Calculated properties

orthorhombic VPdNi (space group Imm2, orthorhombic) was studied in PET-OMat-S (machine-learned potential), where its compression modulus equals 190 GPa.

GaN (space group P63/mmc) (at 10 GPa) was studied in PET-OMat-S (machine-learned potential), where its compression modulus equals 202 GPa. In experiments on GaN (wurtzite, P63mc) at ambient pressure, the bulk modulus is 195 GPa.